Relaxed structures from a DFT study of Cr on Zn's site in Zn4SeS3 (P-43m)

They can include metastable forms and reference structures, such as a clean host or a free molecule. Learned potentials proposed many of the starting structures, and made any amorphous part.

A periodic cell (CrS18Se6Zn23, charge +4), relaxed in r2SCAN with forces of up to 0.20 eV/Å left:
48
Lattice="-5.4591 -5.4591 5.4591 -5.4591 5.4591 5.4591 -5.4591 0 -10.9182" pbc="T T T"
Zn -6.961 1.286 -6.779
Se -5.46 0.002 -5.461
S -8.19 2.736 -5.467
Se -10.897 0.002 -5.442
Se -10.788 -5.343 -5.336
S -8.307 -2.855 -5.314
Cr -9.506 -4.083 -4.058
Zn -9.511 1.399 -4.055
Zn -6.783 -1.329 -3.935
S -10.75 -2.871 -2.85
S -8.187 0.025 -2.729
S -2.719 0.002 -2.706
S -10.927 2.732 -2.735
Zn -12.243 1.278 -1.492
Zn -4.061 -1.371 -1.382
Zn -6.835 1.413 -1.378
Zn -6.762 -3.94 -1.324
Zn -9.38 -1.333 -1.316
Zn -9.597 3.968 -1.316
S -8.2 -2.756 0.027
Se -10.894 0.008 -0.002
Se -5.473 -0.012 0.01
S -8.16 2.755 -0.015
Zn -12.216 -1.484 1.313
Zn -9.528 -4.059 1.449
Zn -6.869 -1.383 1.405
Zn -9.446 1.416 1.405
Zn -4.138 1.411 1.404
Zn -6.861 4.101 1.396
Zn -1.508 -1.487 1.495
S -13.74 0.112 2.613
S -5.44 -2.769 2.714
S -10.924 -2.718 2.743
S -8.165 0.003 2.735
S -2.756 -0.002 2.722
S -10.884 2.725 2.709
S -5.488 2.763 2.752
Zn -6.97 -3.938 3.964
Zn -9.505 -1.378 4.032
Zn -4.183 -1.346 3.977
Zn -6.868 1.405 4.055
Se -10.924 -0.017 5.421
S -8.169 2.752 5.445
S -8.212 -2.756 5.483
Zn -6.95 -1.327 6.732
Zn -9.527 1.399 6.784
S -8.204 -0.002 8.163
Zn -9.428 -1.489 9.417

A periodic cell (CrS18Se6Zn23, charge +4, atomic moments summing to 3.3 μB), relaxed in r2SCAN:
48
Lattice="-5.4591 -5.4591 5.4591 -5.4591 5.4591 5.4591 -5.4591 0 -10.9182" pbc="T T T"
Zn -6.882 -1.419 -9.469
Zn -6.907 1.361 -6.826
S -8.192 2.723 -5.465
Se -10.846 -5.386 -5.386
S -8.231 -2.785 -5.41
Se -5.465 -0.01 -5.448
Zn -9.513 1.388 -4.051
Cr -9.489 -4.037 -4.046
Zn -6.844 -1.392 -3.997
S -10.86 -2.795 -2.79
S -8.183 -0.003 -2.727
S -2.711 0.007 -2.71
S -10.921 2.724 -2.731
S -5.475 2.74 -2.727
Zn -6.848 -4.012 -1.402
Zn -14.932 -1.413 -1.414
Zn -9.457 -1.4 -1.395
Zn -4.047 -1.394 -1.39
Zn -12.286 1.359 -1.449
Zn -6.872 1.403 -1.404
Zn -9.565 4.031 -1.377
S -8.183 -2.747 0.014
Se -10.897 -0.016 -0.016
Se -5.456 0.005 0.004
S -8.174 2.753 -0.014
Zn -12.291 -1.435 1.346
Zn -9.518 -4.056 1.434
Zn -6.868 -1.405 1.414
Zn -9.488 1.412 1.39
Zn -4.079 1.419 1.433
Zn -6.87 4.068 1.411
S -5.451 -2.748 2.707
S -8.183 0.008 2.722
S -2.738 -0.015 2.738
S -13.704 0.052 2.669
S -10.889 2.725 2.728
S -5.463 2.762 2.749
Zn -6.875 -4.003 4.048
Zn -9.514 -1.398 4.033
Zn -4.116 -1.389 4.032
Zn -6.861 1.407 4.063
Se -10.926 0.002 5.439
S -8.219 -2.74 5.456
Se -5.461 -0.001 5.455
S -8.167 2.75 5.455
Zn -6.894 -1.387 6.798
Zn -9.5 1.408 6.833
S -8.184 -0.017 8.175

A periodic cell (CrS18Se6Zn23, charge +2, atomic moments summing to 1.8 μB), relaxed in r2SCAN:
48
Lattice="-5.4591 -5.4591 5.4591 -5.4591 5.4591 5.4591 -5.4591 0 -10.9182" pbc="T T T"
Zn -6.891 -1.422 -9.474
Zn -6.901 1.335 -6.822
Se -10.915 0.007 -5.457
S -8.189 2.725 -5.47
Se -10.842 -5.386 -5.387
S -8.238 -2.788 -5.408
Se -5.462 -0.011 -5.446
Zn -9.513 1.388 -4.054
Cr -9.485 -4.043 -4.041
Zn -6.835 -1.385 -3.991
S -10.857 -2.797 -2.791
S -8.183 0.008 -2.726
S -2.711 0.004 -2.706
S -10.925 2.728 -2.731
Zn -6.822 -3.996 -1.375
Zn -14.936 -1.422 -1.432
Zn -9.446 -1.391 -1.379
Zn -4.055 -1.381 -1.385
Zn -12.284 1.334 -1.45
Zn -6.848 1.409 -1.388
Zn -9.564 4.015 -1.359
S -8.193 -2.746 0.015
Se -10.901 -0.011 -0.016
Se -5.465 0.002 0.006
S -8.176 2.749 -0.009
Zn -12.274 -1.444 1.347
Zn -9.517 -4.061 1.433
Zn -6.863 -1.39 1.4
Zn -9.487 1.404 1.394
Zn -4.095 1.408 1.413
Zn -6.858 4.081 1.403
S -10.929 -2.72 2.733
S -5.455 -2.749 2.712
S -13.702 0.049 2.671
S -8.183 0.004 2.727
S -2.742 -0.011 2.734
S -10.892 2.728 2.725
S -5.468 2.758 2.75
Zn -6.892 -3.998 4.034
Zn -9.518 -1.385 4.042
Zn -4.131 -1.382 4.02
Zn -6.867 1.405 4.051
Se -10.928 0 5.438
S -8.213 -2.741 5.463
S -8.164 2.752 5.455
Zn -6.895 -1.384 6.787
Zn -9.515 1.408 6.819
S -8.19 -0.011 8.166

A periodic cell (CrS18Se6Zn23, atomic moments summing to 3.3 μB), relaxed in r2SCAN with forces of up to 0.13 eV/Å left:
48
Lattice="-5.4591 -5.4591 5.4591 -5.4591 5.4591 5.4591 -5.4591 0 -10.9182" pbc="T T T"
Zn -6.852 -1.363 -9.522
Zn -6.931 1.389 -6.798
S -8.116 -2.739 -5.557
Se -10.913 -0.031 -5.456
Se -5.461 -0.002 -5.465
S -8.213 2.757 -5.428
Zn -6.837 -1.42 -4.075
Zn -9.512 1.384 -4.064
Cr -9.499 -3.956 -4.045
S -10.885 2.754 -2.764
S -11.012 -2.739 -2.66
S -8.193 -0.038 -2.741
S -2.731 -0.01 -2.74
S -5.465 2.711 -2.729
Zn -12.255 1.388 -1.473
Zn -6.823 -4.066 -1.369
Zn -14.981 -1.371 -1.393
Zn -9.529 -1.419 -1.383
Zn -4.056 -1.403 -1.401
Zn -6.871 1.379 -1.404
Zn -9.496 4.066 -1.396
S -8.184 -2.741 0.004
Se -10.915 0.001 -0.005
Se -5.457 -0.002 -0.002
S -8.183 2.715 0.004
Zn -9.523 -4.064 1.398
Zn -12.312 -1.385 1.419
Zn -6.866 -1.391 1.392
Zn -9.509 1.388 1.403
Zn -4.068 1.409 1.4
Zn -6.853 4.051 1.396
S -5.47 -2.723 2.709
S -8.183 -0.003 2.743
S -2.746 0.006 2.729
S -10.907 2.717 2.731
S -5.457 2.737 2.745
S -13.598 -0.007 2.779
Zn -6.883 -4.043 4.025
Zn -4.059 -1.417 4.038
Zn -9.532 -1.405 4.054
Zn -6.849 1.395 4.073
Se -5.472 -5.402 5.44
S -8.205 -2.733 5.445
Se -10.891 -0.005 5.482
S -8.174 2.743 5.462
Zn -6.881 -1.418 6.856
Zn -9.507 1.414 6.865
S -8.184 0 8.177

A periodic cell (CrS18Se6Zn23, charge -2, atomic moments summing to 3.3 μB), relaxed in r2SCAN with forces of up to 0.13 eV/Å left:
48
Lattice="-5.4591 -5.4591 5.4591 -5.4591 5.4591 5.4591 -5.4591 0 -10.9182" pbc="T T T"
Zn -6.822 -1.368 -9.508
Zn -9.489 -1.429 -6.829
Zn -6.904 1.381 -6.838
S -8.108 -2.708 -5.511
Se -5.395 0.032 -5.486
S -8.228 2.713 -5.471
Se -10.861 -5.383 -5.356
Se -10.922 -0.006 -5.45
Zn -6.828 -1.384 -4.092
Zn -9.527 1.419 -4.038
Cr -9.341 -3.89 -3.727
S -8.142 0.057 -2.766
S -11.174 -2.689 -2.739
S -2.693 -0.04 -2.672
S -10.936 2.708 -2.713
S -5.428 2.699 -2.708
Zn -7.372 -3.664 -1.867
Zn -9.174 -1.873 -1.831
Zn -4.048 -1.432 -1.375
Zn -6.856 1.417 -1.388
Zn -9.488 3.998 -1.387
Zn -15.018 -1.346 -1.349
Zn -12.277 1.331 -1.348
Se -10.79 -0.113 -0.119
Se -5.459 -0.012 0.023
S -8.171 2.693 0.051
S -8.157 -2.708 0.209
Zn -12.212 -1.443 1.302
Zn -6.808 4.112 1.348
Zn -9.562 1.325 1.369
Zn -4.065 1.413 1.412
Zn -9.47 -4.084 1.468
Zn -6.849 -1.372 1.503
S -13.561 -0.255 2.717
S -2.759 -0.012 2.73
S -10.856 2.751 2.691
S -5.46 2.758 2.736
S -5.455 -2.732 2.785
S -8.194 0.029 2.791
Zn -6.841 -4.08 4.127
Zn -9.598 -1.343 4.108
Zn -6.851 1.428 4.08
S -8.245 -2.716 5.441
Se -11.023 0.114 5.368
S -8.175 2.734 5.502
Zn -6.97 -1.344 6.844
Zn -9.6 1.376 6.83
S -8.256 0.042 8.196

A periodic cell (CrS18Se6Zn23, charge -4, atomic moments summing to 3.3 μB), relaxed in r2SCAN with forces of up to 0.12 eV/Å left:
48
Lattice="-5.4591 -5.4591 5.4591 -5.4591 5.4591 5.4591 -5.4591 0 -10.9182" pbc="T T T"
Zn -6.796 -1.328 -9.53
Zn -6.816 1.349 -6.826
S -8.09 -2.738 -5.762
Se -10.869 -0.004 -5.455
S -8.197 2.735 -5.534
Se -10.823 -5.377 -5.383
Se -5.529 -0.087 -5.369
Zn -9.487 1.509 -4.056
Zn -4.093 1.306 -4.02
Cr -9.169 -3.729 -3.83
Zn -7.305 -1.797 -3.692
S -11.135 -2.717 -2.767
S -8.192 0.246 -2.682
S -10.924 2.751 -2.75
S -2.698 -0.028 -2.648
Zn -7.396 -3.666 -1.821
Zn -9.137 -1.88 -1.845
Zn -12.228 1.292 -1.443
Zn -6.878 1.528 -1.356
Zn -9.532 4.078 -1.355
Zn -4.022 -1.433 -1.349
Se -10.789 -0.12 -0.114
Se -5.496 -0.009 0.015
S -8.184 2.764 0.099
S -8.195 -2.74 0.283
Zn -12.232 -1.436 1.32
Zn -9.554 1.338 1.366
Zn -4.082 1.423 1.369
Zn -6.815 4.136 1.395
Zn -6.88 -1.396 1.522
S -13.588 -0.244 2.701
S -2.748 0.048 2.671
S -5.46 2.749 2.737
S -10.874 -2.74 2.759
S -5.444 -2.735 2.752
S -8.174 0.049 2.8
S -10.748 2.692 2.774
Zn -4.008 -1.397 3.997
Zn -6.804 -4.102 4.106
Zn -9.585 -1.327 4.084
Zn -6.84 1.424 4.111
S -8.24 -2.733 5.386
Se -11.011 0.097 5.39
S -8.149 2.739 5.535
Zn -6.931 -1.403 6.808
Zn -9.574 1.367 6.833
S -8.225 -0.008 8.13
Zn -9.549 -1.338 9.543

A periodic cell (CrS18Se6Zn23, charge -3, atomic moments summing to 3.9 μB), relaxed in r2SCAN with forces of up to 0.16 eV/Å left:
48
Lattice="-5.4591 -5.4591 5.4591 -5.4591 5.4591 5.4591 -5.4591 0 -10.9182" pbc="T T T"
Zn -6.828 -1.341 -9.53
Zn -6.84 1.344 -6.79
S -8.116 -2.704 -5.667
S -8.195 2.767 -5.506
Se -10.87 -5.409 -5.416
Se -10.893 0.012 -5.435
Se -5.555 -0.1 -5.346
Zn -9.514 1.54 -4.064
Zn -4.112 1.303 -4.03
Cr -9.295 -3.854 -3.859
Zn -7.272 -1.813 -3.662
S -11.123 -2.711 -2.697
S -2.691 -0.012 -2.681
S -8.194 0.234 -2.742
S -10.941 2.768 -2.729
Zn -7.315 -3.647 -1.857
Zn -9.125 -1.816 -1.843
Zn -3.999 -1.42 -1.373
Zn -12.239 1.336 -1.399
Zn -6.858 1.502 -1.4
Zn -9.549 4.064 -1.308
Se -10.807 -0.103 -0.101
Se -5.476 -0.011 -0.015
S -8.158 2.732 0.07
S -8.216 -2.779 0.197
Zn -9.503 1.305 1.349
Zn -12.249 -1.389 1.354
Zn -6.86 -1.425 1.434
Zn -4.074 1.417 1.374
Zn -6.806 4.126 1.375
S -10.865 -2.719 2.747
S -5.442 -2.723 2.741
S -2.754 0.037 2.695
S -10.703 2.683 2.736
S -5.453 2.746 2.728
S -13.603 -0.218 2.78
S -8.143 -0.008 2.767
Zn -4.033 -1.377 4.031
Zn -6.817 -4.079 4.092
Zn -9.567 -1.329 4.104
Zn -6.837 1.41 4.077
S -8.212 -2.715 5.428
Se -11.001 0.102 5.385
S -8.154 2.72 5.508
Zn -9.571 1.363 6.827
Zn -6.909 -1.387 6.861
S -8.217 0.026 8.161
Zn -9.542 -1.341 9.529

A periodic cell (CrS18Se6Zn23, charge -1, atomic moments summing to 3.8 μB), relaxed in r2SCAN:
48
Lattice="-5.4591 -5.4591 5.4591 -5.4591 5.4591 5.4591 -5.4591 0 -10.9182" pbc="T T T"
Zn -6.869 1.412 -6.866
Zn -9.542 4.077 -6.832
S -8.136 -2.663 -5.557
Se -5.454 0.007 -5.466
S -8.198 2.721 -5.453
Se -10.899 -5.444 -5.444
Zn -6.873 -1.415 -4.089
Zn -9.52 1.398 -4.065
Cr -9.387 -3.95 -3.935
S -11.009 -2.665 -2.682
S -5.466 -2.732 -2.727
S -8.189 -0.005 -2.736
S -2.721 -0.015 -2.737
S -10.907 2.725 -2.748
S -5.44 2.696 -2.734
Zn -6.882 -4.082 -1.418
Zn -9.546 -1.41 -1.418
Zn -4.058 -1.409 -1.408
Zn -12.316 1.416 -1.415
Zn -6.866 1.391 -1.403
Zn -9.517 4.042 -1.394
S -8.189 -2.727 -0.007
Se -10.922 0.01 0.003
Se -5.457 -0.007 -0.002
S -8.189 2.704 0.018
Zn -9.501 -4.075 1.387
Zn -12.308 -1.42 1.399
Zn -6.865 -1.408 1.398
Zn -9.531 1.393 1.41
Zn -4.056 1.409 1.391
Zn -6.849 4.05 1.389
S -5.472 -2.723 2.73
S -8.195 -0.009 2.735
S -2.724 0.016 2.694
S -5.458 2.725 2.725
S -13.58 -0.108 2.793
Zn -4.041 -1.378 4.032
Zn -6.837 -4.095 4.084
Zn -9.532 -1.412 4.062
Zn -6.859 1.4 4.059
S -8.191 -2.728 5.447
Se -10.908 0.005 5.466
Se -5.467 -0.007 5.452
S -8.193 2.726 5.454
Zn -6.832 4.077 6.828
Zn -6.887 -1.383 6.877
Zn -9.524 1.414 6.868
S -8.216 0.018 8.194

A periodic cell (CrS18Se6Zn23, charge +1, atomic moments summing to 2.6 μB), relaxed in r2SCAN:
48
Lattice="-5.4591 -5.4591 5.4591 -5.4591 5.4591 5.4591 -5.4591 0 -10.9182" pbc="T T T"
Zn -6.873 -1.389 -9.488
Zn -6.943 1.349 -6.787
S -8.122 -2.793 -5.511
Se -5.457 -0.003 -5.451
Se -10.875 -5.397 -5.405
Se -10.913 -0.023 -5.449
S -8.207 2.742 -5.438
Zn -9.506 1.377 -4.057
Cr -9.505 -3.93 -4.034
Zn -6.821 -1.413 -4.041
S -10.894 2.738 -2.757
S -10.996 -2.772 -2.673
S -8.183 -0.034 -2.739
S -2.713 -0.006 -2.718
S -5.471 2.733 -2.734
Zn -12.246 1.35 -1.485
Zn -6.832 -4.038 -1.396
Zn -14.956 -1.382 -1.396
Zn -9.497 -1.412 -1.383
Zn -4.055 -1.389 -1.386
Zn -6.864 1.395 -1.402
Zn -9.533 4.061 -1.395
S -8.183 -2.746 -0.001
Se -10.899 -0.006 -0.014
Se -5.466 0.004 0.004
S -8.182 2.748 -0.017
Zn -9.511 -4.059 1.415
Zn -12.294 -1.402 1.377
Zn -6.858 -1.4 1.397
Zn -9.492 1.398 1.391
Zn -4.09 1.409 1.415
Zn -6.848 4.063 1.397
S -5.457 -2.742 2.722
S -13.68 0.047 2.674
S -8.177 -0.001 2.728
S -2.756 -0.009 2.741
S -10.89 2.721 2.729
S -5.459 2.756 2.763
Zn -6.878 -4.028 4.044
Zn -9.518 -1.397 4.044
Zn -4.084 -1.414 4.046
Zn -6.857 1.396 4.065
Se -10.919 -0.005 5.441
S -8.211 -2.745 5.456
S -8.164 2.749 5.465
Zn -6.904 -1.403 6.824
Zn -9.521 1.409 6.833
S -8.194 -0.002 8.167

A periodic cell (CrS18Se6Zn23, charge +3, atomic moments summing to 1.1 μB), relaxed in r2SCAN:
48
Lattice="-5.4591 -5.4591 5.4591 -5.4591 5.4591 5.4591 -5.4591 0 -10.9182" pbc="T T T"
Zn -6.897 -1.422 -9.466
Zn -6.913 1.349 -6.819
Se -10.909 0.005 -5.454
S -8.185 2.728 -5.467
Se -10.855 -5.409 -5.399
S -8.232 -2.79 -5.403
Se -5.465 -0.004 -5.449
Zn -9.514 1.398 -4.056
Cr -9.491 -4.059 -4.046
Zn -6.833 -1.374 -3.988
S -10.853 -2.797 -2.788
S -8.184 0.011 -2.728
S -2.721 0.005 -2.709
S -10.925 2.729 -2.726
Zn -12.283 1.347 -1.451
Zn -6.827 -4.003 -1.384
Zn -14.929 -1.417 -1.43
Zn -9.452 -1.386 -1.388
Zn -4.062 -1.396 -1.388
Zn -6.859 1.405 -1.394
Zn -9.568 4.019 -1.36
S -8.193 -2.743 0.005
Se -10.901 -0.014 -0.017
Se -5.462 0.002 0.01
S -8.177 2.752 -0.013
Zn -9.518 -4.052 1.437
Zn -12.276 -1.438 1.353
Zn -6.87 -1.412 1.41
Zn -9.48 1.403 1.392
Zn -4.092 1.418 1.412
Zn -6.864 4.077 1.408
S -5.451 -2.751 2.718
S -10.929 -2.719 2.734
S -13.695 0.037 2.68
S -8.172 0.006 2.724
S -2.745 -0.012 2.74
S -10.896 2.722 2.718
S -5.463 2.765 2.747
Zn -6.89 -4.011 4.035
Zn -9.505 -1.392 4.039
Zn -4.128 -1.386 4.033
Zn -6.849 1.411 4.062
Se -10.925 -0.004 5.432
S -8.205 -2.74 5.461
S -8.163 2.754 5.453
Zn -6.899 -1.372 6.784
Zn -9.523 1.411 6.813
S -8.186 -0.007 8.168

A periodic cell (CrS18Se6Zn23, charge +3, atomic moments summing to 2.6 μB), relaxed in r2SCAN:
48
Lattice="-5.4591 -5.4591 5.4591 -5.4591 5.4591 5.4591 -5.4591 0 -10.9182" pbc="T T T"
Zn -6.888 -1.418 -9.472
Zn -6.908 1.354 -6.824
Se -10.917 0.005 -5.458
S -8.191 2.722 -5.464
Se -10.844 -5.385 -5.386
S -8.236 -2.791 -5.408
Se -5.465 -0.008 -5.448
Zn -9.517 1.385 -4.052
Cr -9.488 -4.04 -4.042
Zn -6.843 -1.386 -3.994
S -10.858 -2.796 -2.788
S -8.183 0.008 -2.726
S -2.711 0.003 -2.71
S -10.922 2.73 -2.729
S -5.473 2.737 -2.733
Zn -12.287 1.353 -1.451
Zn -6.831 -4.009 -1.385
Zn -14.931 -1.413 -1.42
Zn -9.452 -1.393 -1.389
Zn -4.056 -1.395 -1.389
Zn -6.858 1.402 -1.394
Zn -9.563 4.029 -1.369
S -8.189 -2.743 0.009
Se -10.9 -0.011 -0.019
Se -5.459 0.004 0.006
S -8.176 2.756 -0.017
Zn -12.283 -1.435 1.346
Zn -9.513 -4.06 1.433
Zn -6.864 -1.407 1.411
Zn -9.485 1.408 1.393
Zn -4.092 1.416 1.424
Zn -6.859 4.066 1.411
S -5.451 -2.75 2.714
S -8.182 0.005 2.723
S -2.741 -0.013 2.739
S -13.702 0.052 2.67
S -10.893 2.727 2.72
S -5.462 2.762 2.755
Zn -6.884 -4.006 4.041
Zn -9.518 -1.402 4.035
Zn -4.127 -1.386 4.029
Zn -6.862 1.403 4.059
Se -10.923 -0.002 5.435
S -8.213 -2.742 5.461
S -8.161 2.754 5.455
Zn -6.897 -1.384 6.789
Zn -9.512 1.411 6.822
S -8.188 -0.011 8.169

A periodic cell (CrS18Se6Zn23, charge -2, atomic moments summing to 3.3 μB), relaxed in r2SCAN with forces of up to 0.16 eV/Å left:
48
Lattice="-5.4591 -5.4591 5.4591 -5.4591 5.4591 5.4591 -5.4591 0 -10.9182" pbc="T T T"
Zn -6.801 -1.338 -9.516
Zn -6.857 1.33 -6.781
S -8.137 -2.734 -5.655
S -8.201 2.74 -5.483
Se -10.838 -5.36 -5.375
Se -5.542 -0.102 -5.358
Se -10.901 -0.007 -5.445
Zn -4.098 1.321 -4.055
Zn -9.512 1.465 -4.062
Cr -9.267 -3.819 -3.813
Zn -7.198 -1.748 -3.776
S -11.121 -2.731 -2.702
S -2.684 0.005 -2.696
S -8.174 0.142 -2.721
S -10.924 2.734 -2.733
Zn -7.261 -3.732 -1.806
Zn -9.204 -1.783 -1.788
Zn -4.003 -1.388 -1.372
Zn -14.994 -1.332 -1.359
Zn -12.243 1.317 -1.413
Zn -6.839 1.477 -1.386
Zn -9.557 4.045 -1.322
Se -10.818 -0.105 -0.096
Se -5.461 0.006 0.007
S -8.202 -2.749 0.138
S -8.166 2.726 0.058
Zn -12.249 -1.408 1.345
Zn -6.87 -1.389 1.432
Zn -9.536 1.329 1.352
Zn -4.058 1.427 1.406
Zn -6.803 4.123 1.364
S -10.87 -2.728 2.737
S -5.459 -2.72 2.723
S -2.743 0.018 2.709
S -10.77 2.721 2.742
S -5.45 2.763 2.743
S -13.621 -0.213 2.755
S -8.171 0.015 2.763
Zn -4.049 -1.388 4.02
Zn -6.817 -4.061 4.104
Zn -9.571 -1.334 4.099
Zn -6.839 1.415 4.075
S -8.221 -2.714 5.434
Se -11.003 0.109 5.372
S -8.144 2.747 5.495
Zn -9.565 1.382 6.812
Zn -6.917 -1.386 6.852
S -8.225 0.019 8.159

A periodic cell (CrS36Se12Zn47, charge +2, atomic moments summing to 1.8 μB), relaxed in r2SCAN:
96
Lattice="5.4591 10.9182 5.4591 5.4591 5.4591 -10.9182 -5.4591 10.9182 -5.4591" pbc="T T T"
Zn 1.349 14.93 -12.287
S 2.725 13.644 -10.932
Se 0.013 16.375 -10.903
S 2.737 19.096 -10.9
Zn 4.019 9.548 -9.575
Zn 1.397 12.294 -9.523
Zn -1.414 14.957 -9.528
Zn 4.048 14.974 -9.522
Zn 1.41 17.773 -9.49
Zn 4.081 20.431 -9.494
S 5.518 8.131 -8.23
S 2.742 10.9 -8.186
S -0.007 13.64 -8.187
S 5.459 13.65 -8.198
S 2.723 16.358 -8.184
S 5.459 19.08 -8.183
S 2.731 21.824 -8.194
S 5.464 24.546 -8.197
Zn 1.393 9.498 -6.876
Zn -1.35 12.25 -6.904
Zn 4.075 12.318 -6.869
Zn 1.4 14.966 -6.851
Zn 6.847 14.976 -6.865
Zn 4.045 17.76 -6.856
Zn 1.389 20.425 -6.872
Zn 6.846 20.422 -6.875
Zn 4.054 23.203 -6.855
Zn 4.019 6.789 -6.814
Zn 6.929 9.544 -6.818
S 2.735 8.179 -5.472
Se 5.468 10.905 -5.476
S 2.732 13.631 -5.472
S 8.207 13.665 -5.463
Se -0.009 16.365 -5.453
Se 5.449 16.364 -5.467
S 2.711 19.094 -5.466
S 8.183 19.089 -5.456
Se 5.462 21.818 -5.459
S 2.733 24.56 -5.476
Se 0.018 10.916 -5.45
Se -5.387 10.965 -5.393
S -2.76 13.598 -5.411
Zn 1.399 6.835 -4.066
Zn -1.366 9.47 -4.114
Zn 4.071 9.505 -4.067
Cr -4.037 12.346 -4.052
Zn 1.433 12.313 -4.054
Zn 6.875 12.313 -4.059
Zn 4.051 14.965 -4.075
Zn 6.822 17.764 -4.067
Zn 4.05 20.412 -4.08
Zn 9.487 14.94 -4.008
Zn -1.352 15.007 -3.992
Zn 1.406 17.773 -4.045
S -2.785 10.979 -2.789
S 5.457 13.636 -2.753
S 2.738 5.444 -2.721
S -0.01 8.184 -2.738
S 5.452 8.174 -2.732
S 2.739 10.899 -2.742
S 0.024 13.637 -2.726
S -2.72 16.389 -2.723
S 2.729 16.363 -2.732
S 8.178 16.378 -2.739
S -0.001 19.123 -2.716
S 5.447 19.101 -2.731
S 2.725 21.838 -2.745
Zn 1.348 4.091 -1.445
Zn -1.412 6.848 -1.416
Zn 4.06 6.861 -1.387
Zn 1.402 9.514 -1.417
Zn 4.067 12.302 -1.422
Zn -1.348 12.369 -1.353
Zn 1.429 14.972 -1.382
Zn 6.842 14.953 -1.414
Zn 4.067 17.745 -1.411
Zn -1.376 17.782 -1.378
Zn 1.454 20.4 -1.438
Se 0.011 5.469 0.007
S 2.725 8.19 -0.004
Se -0.002 10.899 -0.007
Se 5.455 10.905 -0.014
S 2.74 13.621 -0.005
Se 0.002 16.358 -0.002
Se 5.462 16.359 -0.002
S 2.725 19.087 -0.001
Zn 1.412 6.877 1.409
Zn 4.057 9.517 1.384
Zn 1.409 12.311 1.405
Zn 6.856 12.305 1.357
Zn 4.048 14.963 1.384
Zn 1.399 17.739 1.394
S 2.748 10.908 2.744
S 5.467 13.63 2.72
S 2.733 16.359 2.729
Zn 4.035 12.35 4.03

A periodic cell (CrS36Se12Zn47, atomic moments summing to 3.3 μB), relaxed in r2SCAN:
96
Lattice="5.4591 10.9182 5.4591 5.4591 5.4591 -10.9182 -5.4591 10.9182 -5.4591" pbc="T T T"
S 0.009 13.674 -13.644
Zn 1.421 14.996 -12.307
Se 0.002 10.93 -10.922
Se 5.46 10.889 -10.916
S 2.74 13.642 -10.914
Se 0.005 16.381 -10.911
S 2.729 19.109 -10.916
Zn 4.03 9.513 -9.519
Zn 1.414 12.32 -9.522
Zn -1.403 14.978 -9.529
Zn 4.066 14.972 -9.518
Zn 1.408 17.777 -9.508
Zn 4.057 20.449 -9.523
S 2.721 10.921 -8.185
S 5.46 13.63 -8.192
S 0.022 13.662 -8.212
S 2.738 16.376 -8.186
S 5.455 19.114 -8.194
S 2.739 21.849 -8.182
S 5.359 8.178 -8.139
Zn 1.389 9.519 -6.861
Zn 6.833 9.494 -6.856
Zn -1.345 12.295 -6.917
Zn 4.056 12.31 -6.856
Zn 1.405 14.985 -6.857
Zn 6.848 14.971 -6.867
Zn 4.065 17.779 -6.86
Zn 1.395 20.444 -6.867
Zn 6.848 20.444 -6.87
Zn 4.068 23.261 -6.86
Zn 4.003 6.838 -6.808
S -2.672 13.645 -5.568
Se -0.005 5.472 -5.456
Se 0.007 10.92 -5.452
Se 5.465 10.923 -5.455
S 2.73 13.649 -5.457
S 8.201 13.665 -5.457
Se 0.005 16.383 -5.452
Se 5.462 16.379 -5.46
S 2.723 19.106 -5.469
S 8.17 19.111 -5.469
S -2.726 8.215 -5.448
S 2.706 8.202 -5.437
Zn 4.061 9.526 -4.053
Zn 6.873 12.327 -4.053
Cr -4.045 12.432 -4.06
Zn -1.394 14.954 -4.085
Zn 4.052 14.986 -4.063
Zn 9.531 15.01 -4.053
Zn 6.856 17.78 -4.055
Zn 4.053 20.436 -4.082
Zn 1.394 6.862 -4.044
Zn -1.391 9.537 -4.035
Zn 1.409 12.318 -4.049
Zn 1.406 17.787 -4.045
S -2.727 5.467 -2.727
S 2.732 5.463 -2.74
S 0.004 8.183 -2.717
S 5.459 8.189 -2.728
S -2.695 10.922 -2.694
S 2.732 10.917 -2.719
S 5.449 13.647 -2.736
S 0.002 13.651 -2.728
S -2.736 16.344 -2.736
S 2.736 16.39 -2.719
S 8.174 16.377 -2.722
S 0.001 19.125 -2.716
S 5.453 19.118 -2.74
S 2.736 21.836 -2.743
Zn 1.398 4.057 -1.431
Zn -1.388 6.85 -1.387
Zn 4.061 6.85 -1.403
Zn 1.4 9.513 -1.392
Zn -1.373 12.314 -1.373
Zn 4.059 12.321 -1.392
Zn 1.396 14.991 -1.4
Zn 6.836 14.977 -1.406
Zn -1.413 17.769 -1.413
Zn 4.058 17.803 -1.391
Zn 1.406 20.468 -1.386
Se 0 0.069 0
S 2.726 8.171 0.002
Se 0.021 10.915 0.022
Se 5.458 10.919 0.003
S 2.724 13.654 -0.003
S 8.177 13.658 -0.005
Se 0.002 16.395 0.004
Zn 1.397 6.833 1.397
Zn 4.051 9.512 1.389
Zn 1.41 12.325 1.411
Zn 6.862 12.32 1.398
Zn 4.048 14.985 1.39
Zn 1.407 17.796 1.408
S 2.726 10.911 2.727
S 5.449 13.652 2.712
Zn 4.035 12.332 4.035
